DFT results

When AlTaO₄ (P-4m2) (P = 4 GPa) is calculated with DFT-PBE, the computed electronic band gap is 3.11 eV.